Calculated properties

1. Zr₃C₂ (R3̄c), neutral Cᵢ defect, supercell size: 30 atoms: PBEsol average DOS within approximately ±0.4 eV of the Fermi level 0.504 states/eV per atom
2. NaCu3TiSe4 (P-43m), K substituting for Na, 1 in 4: PBE substitution energy E_sub 0.3 eV
3. V₄MoWO₁₆ (C2): PBEsol (remark: doubtful: it relaxed to a cell whose proportions differ from the given one's by over 8%) average volume per atom 13 Å³ per atom
4. Li₄CuFeCl₈ (C2/m): r2SCAN (remark: doubtful: it includes the strain energy of another functional's geometry) formation energy per atom -1.6 eV/atom
5. delafossite AgInO₂ (R3̄m), (112̄0)-oriented surface, 4.9 Å thick film: vdW-DF-cx electron affinity χ 4.4 eV
6. SnSiO₄ (P4̄2₁m): PBE+D3(BJ) theoretical VBM–CBM gap 1.7 eV
7. L12 Pd₃Pt: LDA average volume per atom 14 Å³ per atom
8. CrFe₂, thin (101̄0)-oriented layer, t_film ≈ 10 Å, surface ∥ parent {211}_cubic, outermost Fe → Mn: r2SCAN (remark: doubtful) average DOS within approximately ±0.2 eV of the Fermi level 0.728 states/eV per atom, DOS spin polarization near EF 14.93 %, maximum site-projected spin moment 3.217 μ_B